* amorphous In-Ga oxide (In:Ga = 1:2), O atom (bonded to 2 In and 1 Ga; 2.92 Å from the defect) at an O vacancy (charge +2; the missing O was bonded to 1 In and 2 Ga; nearest metals Ga at 2.1 Å, Ga at 2.4 Å, Ga at 2.8 Å, In at 3.2 Å and Ga at 3.4 Å): HSE06 on r2SCAN geometries (remark: such values missed their lab check; a learned potential made the glass; includes a lasting rearrangement of the glass) quadrupole coupling C_Q of ¹⁷O 5.23 MHz